crystal  symmetry  system  method  remark  result
amorphous InGaZnO4 (cooled at 270 K/ps)  -  In atom (neighbours O at 2.04, 2.25 and 2.36 Å; H at 1.92 Å; nearest metal In at 3.30 Å; 1.8 Å from the defect) with the most spin in its sphere at an O vacancy holding one H (charge 0; as H on metal; the missing O was bonded to 2 In and 1 Zn; nearest metals In at 1.8 Å, In at 2.0 Å, In at 2.6 Å, Ga at 3.2 Å and Ga at 3.3 Å)  HSE06 on r²SCAN geometries  not checked against measurements; a learned potential made the glass; this method's Ga and In couplings were 30 to 70% too small in two measured radicals; the isotropic part lacks core polarization; this form is never the stable one in HSE06  Fermi contact term for ¹¹⁵In 4392 MHz; weakest principal hyperfine coupling to the indium-115 nucleus 4291 MHz; principal value of A(¹¹⁵In) with the second-largest magnitude 4294 MHz; largest-magnitude principal value of the ¹¹⁵In hyperfine tensor 4590 MHz
CH2CHCH2(ads) → CH2CCH2(ads) + H(ads) on Si-terminated IrSi(011) (axes b < a < c)  -  -  RPBE//rev-vdW-DF2  not checked against measurements  reaction energy with each species adsorbed separately 0.76 eV
periodic (110) heterostructure of rutile-structured TiO2 and SnO2  -  2/2 periodicity in cation planes, lattice fixed at its zero-stress parameters, space group P-1, directions as in ideal rutile with a ≤ b, single domain at T = 0 K  DFT-PBEsol  the same calculation in r2SCAN+rVV10 missed its lab check; undoped rutile TiO2 comes out much too soft  dielectric constant perpendicular to the layers from a finite difference between ±1 MV/cm 24.6; induced polarization perpendicular to the layers at E = 1 MV/cm 2.09 μC cm⁻²; stored energy density ∫E dP from 0 to 1 MV/cm normal to the layers 1.04 J/cm³
wurtzite Al0.75Sc0.25N doped with 2.08% In on the cation sites  -  zero stress, one Al35Sc12InN48 special quasirandom structure (SQS)  r²SCAN+rVV10  -  effective coordination number of aluminum 4.0; mean bond distance of Al to its bonded neighbours 1.903 Å; effective coordination number of scandium 4.0; mean bond distance of Sc to its bonded neighbours 2.074 Å; effective coordination number of indium 4.0; mean bond distance of In to its bonded neighbours 2.116 Å
InPt5As  P4/mmm  structure optimized with r2SCAN  PBEsol + Boltzmann transport with a constant mean free path  the same calculation in r2SCAN missed its lab check  effective carrier density derived from the magnitude of the averaged Hall coefficient at 295 K 1.51 ×10²² cm⁻³; Hall mobility per nm of mean free path at 295 K 1.02 cm2/V·s
GaAs (gallium arsenide)  -  B atom occupying a Ga lattice site, charge state q = 0  DFT-r2SCAN  -  B self-force constant (same in all directions) 9.5 eV/Å²
amorphous SiO2 with 4.1 OH per nm²  -  reaction O-[C3H9Si]* + MoO2Br2 → O-MoOBr2(O[C3H9Si])* at a full inhibitor layer of (dimethylamino)trimethylsilane (bound by SiMe3(NMe2) + H* → SiC3H9* + C2H7N; 2.8 per nm²), 1.45 nm² cell  r²SCAN+rVV10  one patch of a glass that a learned potential made; the slab has a lower form  smaller reactive Si-O separation at the transition state 1.97 Å; longer of the two reacting Si-O distances at the TS 2.08 Å; reacting Mo-O distance at the transition state 2.25 Å
the reaction RhCp(CO)2(g) + 12 H2O(g) → Rh(s) + 7 CO2(g) + 29/2 H2(g)  -  -  ωB97M-V with measured sublimation enthalpies  this method missed its lab check  enthalpy of reaction at 298 K 3.04 eV